Formula & Theory & Calculated minimum vertical band gap [eV] \\
\hline
thortveitite-type Cd$_{2}$As$_{2}$O$_{7}$ & PBEsol & 1.820 \\